CaNi2Pd2Ga6 (Amm2, No. 38); optB88-vdW (remark: doubtful: it includes the strain energy of another functional's geometry); ΔH_mix relative to CaPd4Ga6 (P-6m2) and CaNi4Ga6 (P-6m2): -2.819 meV per atom
CaNiPd3Ga6 (P-6m2); r2SCAN; ΔH_mix relative to CaPd4Ga6 (P-6m2) and CaNi4Ga6 (P-6m2): -16.28 meV per atom